Formula & Symmetry & Functional & Result \\
\hline
Nb$_9$MoO$_{25}$ & C2 & r2SCAN+U & electric field gradient (EFG) V$_{zz}$ at molybdenum nuclei 7.60 ×10²¹ V/m²; EFG asymmetry parameter η at the Mo site 0.00; size of the Mo NMR quadrupolar coupling C$_Q$ 4.04 MHz; highest NQR transition frequency for Mo 1.21 MHz \\
Ca$_3$MgNp$_2$N$_6$ & C2/m & DFT-r2SCAN & formation energy relative to the convex hull 29 meV per atom; atomisation energy per atom 5.18 eV atom⁻¹; ρ 6.84 g/cc; DFT+SOC formation energy -1.416 eV atom⁻¹ \\